Computed values

1. ordered Bi2S1.5Se1.5, isolated sheet: HSE06 EA 5.13 eV
2. S2 W1, isolated sheet: PBE EA 3.89 eV
3. As1 S1 Sb1 Te2, isolated sheet, strained +3.2% along both in-plane axes: PBE (remark: doubtful) EA 5.36 eV
4. Bi2 Se2 Te1, isolated sheet: HSE06@PBE EA 4.67 eV
5. Bi1 Ge2 S5 Sb1, isolated sheet, keeping the InGe2SbS5 lattice: PBE (remark: doubtful) EA 4.78 eV
6. Bi3 Sb1 Se6, isolated sheet: PBEsol EA 5.04 eV
7. Zr2As2ClBr, sheet: PBE (remark: doubtful) EA 3.90 eV
8. WTe2, sheet, +2% biaxial strain in its plane: HSE06@PBE EA 3.45 eV
9. PbTiCl3I3, sheet, +1.6% biaxial strain in its plane: HSEsol EA 4.80 eV
10. Mo1 Te2, isolated sheet: PBEsol EA 3.71 eV
11. ordered MoSe0.5Te1.5, isolated sheet, +1% uniaxial strain along the shortest lattice vector: r2SCAN (remark: doubtful) EA 4.09 eV
12. Cd1 I2, isolated sheet: r2SCAN EA 3.77 eV
13. HfSnS2Se2, sheet, +1% uniaxial strain in its plane, at right angles to a shortest lattice vector: MS2 (remark: doubtful) EA 6.16 eV
14. Br6 Ga1 Sb1, isolated sheet, strained +1.5% along both in-plane axes: HSE06@PBE EA 4.27 eV
15. Pt1 S1 Se1, isolated sheet, strained +1.6% along both in-plane axes: MS2 (remark: doubtful) EA 4.12 eV
16. In1 S1, isolated sheet: LDA EA 4.79 eV